- BaAgBi (P6_3/mmc): r2SCAN+rVV10 elastic compliance sum S11 + S12 at 0 K 9.13 1/TPa, compliance coefficient S13 (0 K) -3.93 1/TPa, compliance coefficient S33 (0 K) 24.2 1/TPa
- SnSO4 (P-1): r2SCAN and r2SCAN+rVV10 largest ωLO among the polar modes 1252 1/cm
- cubic BaNbO3, 300 K: r2SCAN cubic force at classical thermal amplitudes (% of harmonic) 13, four-phonon share of heat-carrying phonon scattering in per cent 3, percent of lattice heat conduction due to interband phonon tunneling 1
- Rh2(SO4)3 (R-3): r2SCAN calculated band gap 2.0 eV
- AgMg2AlSe4 (I-42m): r2SCAN+rVV10 cv at 298 K 0.367 J g⁻¹ K⁻¹
- Ge2SiSe4 (P2_1/c), 300 K: r2SCAN+rVV10 lattice thermal conductivity κL 0.75 W/(m K), κL (isotopically pure) 0.76 W/(m K), phonon thermal conductivity for a grain size of 100 nm 0.61 W/(m K), lattice heat diffusivity 0.50 mm²/s, isochoric heat capacity per unit volume 1.50 MJ/(m³ K), anharmonic phonon line width in % of frequency (heat-capacity-weighted average) 4.3
- CaGa2O4 (Pna2_1): r2SCAN Ca-projected mean phonon frequency 206 1/cm, Ga-projected mean phonon frequency 251 1/cm, O-projected mean phonon frequency 453 1/cm
- CuAuGa4 (P4/mmm): r2SCAN square root of the per-axis mean-square displacement (MSD) of Cu at 0 K 0.045 Å, square root of the per-axis mean-square displacement (MSD) of Au at 0 K 0.037 Å, square root of the per-axis mean-square displacement (MSD) of Ga at 0 K 0.046 Å
- Ca2CuO2F2 (I4/mmm): PBEsol+U (remark: without LO-TO splitting) highest Γ-point phonon frequency 602 1/cm
- La2AgInS5 (Cmc2_1): r2SCAN (remark: signs depend on the cell's orientation) electronic contribution to the electro-optic coefficient r51 -0.59 pm/V, electronic contribution to the electro-optic coefficient r23 0.24 pm/V, electronic contribution to the electro-optic coefficient r13 -0.59 pm/V, electronic contribution to the electro-optic coefficient r33 0.07 pm/V, electronic contribution to the electro-optic coefficient r42 0.24 pm/V
- In3TeSe3 (R-3), 300 K: r2SCAN+rVV10 median group speed of heat-carrying modes in the direction of best heat conduction 1.4 km/s, median τ of heat-carrying phonons along the κ_max direction 19 ps
- Na2Ge3P3 (C2/m): r2SCAN formation energy per atom -0.3 eV atom⁻¹
- CoGaCrO4 (P4_122): r2SCAN+U square root of the per-axis mean-square displacement (MSD) of Co at 0 K 0.039 Å, square root of the per-axis mean-square displacement (MSD) of Ga at 0 K 0.035 Å, square root of the per-axis mean-square displacement (MSD) of Cr at 0 K 0.035 Å, square root of the per-axis mean-square displacement (MSD) of O at 0 K 0.050 Å
- Pt2Al3 (P-3m1): r2SCAN electrical resistivity at 300 K 6 uOhm cm
- LaSb5O12 (R-3m), electron transport: HSE06 + SOC Seebeck coefficient at 300 K and a carrier concentration of 1e+18 cm⁻³ -663 uV/K, Seebeck coefficient at 300 K and a carrier concentration of 1e+19 cm⁻³ -465 uV/K, Seebeck coefficient at 300 K and a carrier concentration of 1e+20 cm⁻³ -271 uV/K, Seebeck coefficient at 300 K and a carrier concentration of 1e+21 cm⁻³ -96 uV/K
- SrMnTeO6 (P312), 300 K: r2SCAN+U phonon frequency at which cumulative κ_lat reaches 50% of the total 78 1/cm, phonon frequency at which cumulative κ_lat reaches 90% of the total 210 1/cm
- Ga4SiO8 (C2/m), 600 K: r2SCAN phonon frequency at which cumulative κ_lat reaches 50% of the total 87 1/cm, phonon frequency at which cumulative κ_lat reaches 90% of the total 255 1/cm
- La3CuO6 (P2/m): HSE06 high-frequency dielectric constant ε∞ 4.65, refractive index n 2.16, birefringence δ 0.306, below-gap reflectance 0.134, electronic dipole polarizability 19.5 Å³ per formula unit
- β-SnB4O7, p-type conduction: HSE06 + SOC Seebeck coefficient at 300 K and a carrier concentration of 1e+18 cm⁻³ 555 uV/K, Seebeck coefficient at 300 K and a carrier concentration of 1e+19 cm⁻³ 358 uV/K, Seebeck coefficient at 300 K and a carrier concentration of 1e+20 cm⁻³ 177 uV/K, Seebeck coefficient at 300 K and a carrier concentration of 1e+21 cm⁻³ 61 uV/K
- SrCaAl2Si2N6 (P1): r2SCAN maximum longitudinal piezoelectric stress coefficient 0.75 C/m2, maximum longitudinal piezoelectric strain coefficient 3.7 pC/N, maximum shear piezoelectric charge constant 8.2 pC/N, absolute value of the hydrostatic piezoelectric modulus dh 2.2 pC/N, piezoelectric voltage constant g33 maximized over crystal orientation 36.0 mV m/N, highest electromechanical coupling constant K² (thickness mode) 1.8 %
- A15 Nb3Te: PBEsol + SOC electrical resistivity at 300 K 32 uOhm cm
- Cu3(PF6)F6 (Im-3m): r2SCAN (remark: has imaginary modes; without LO-TO splitting) highest Γ-point phonon frequency 810 1/cm
- CdZnSi2As4 (I-4): r2SCAN square root of the per-axis mean-square displacement (MSD) of Cd at 298 K 0.113 Å, square root of the per-axis mean-square displacement (MSD) of Zn at 298 K 0.110 Å, square root of the per-axis mean-square displacement (MSD) of Si at 298 K 0.086 Å, square root of the per-axis mean-square displacement (MSD) of As at 298 K 0.089 Å
- Li2W2O7 (P-1): r2SCAN largest ωLO among the polar modes 1000 1/cm
- SmNiP (P63/mmc): r2SCAN formation energy per atom -1.3 eV atom⁻¹
- Cu4Ga3AlSe8 (P1): r2SCAN largest ωLO among the polar modes 363 1/cm
- double perovskite Sr2ErRuO6, 300 K: r2SCAN cubic force at classical thermal amplitudes (% of harmonic) 15, four-phonon share of heat-carrying phonon scattering in per cent 10, percent of lattice heat conduction due to interband phonon tunneling 12
- NaBS2 (R-3c): r2SCAN per cent change in a-axis length for a unit-cell volume change of 1 per cent 0.24, % change in c per 1% change in cell volume 0.53
- Li2CdGeS4 (Pmn2_1): r2SCAN high-frequency dielectric constant ε∞ 4.54, ionic permittivity 2.91, refractive index n 2.13, birefringence δ 0.117, below-gap reflectance 0.131, electronic dipole polarizability 22.1 Å³ per formula unit
- AgIrS2 (P2_1/m): r2SCAN + SOC (remark: The undoped crystal's own electrons and holes change the coefficient by 10 μV/K or more up to 10¹⁸ per cm³ at 900 K, and the second set's often at heavier doping and lower temperature too. Those values hang on the gap, and on giving electrons and holes the same relaxation time. r2SCAN usually makes a gap too narrow. HSE06 gives these bands a gap of 1.82 eV) intrinsic Seebeck coefficient at 600 K -401 uV/K, intrinsic Seebeck coefficient at 900 K -310 uV/K
- NaCaLaH6 (P3): r2SCAN cv at 298 K 0.571 J g⁻¹ K⁻¹
- Co3S4 (Fd-3m): HSE06 high-frequency dielectric constant ε∞ 11.5, refractive index n 3.39, birefringence δ 0.000, below-gap reflectance 0.296, electronic dipole polarizability 19.6 Å³ per formula unit